Crystal; Symmetry; Theory; Remark; B/G; Longitudinal speed of sound [km s⁻¹]; Shear-wave speed cs [km s⁻¹]; Mean sound speed [km s⁻¹]; Debye temperature [K]; κph,min [W/mK]
Ga₃Ir₄V; I4/mmm; r²SCAN; metallic, and in good metals electrons carry most of the heat; 2.75; 4.94; 2.45; 2.75; 340; 0.95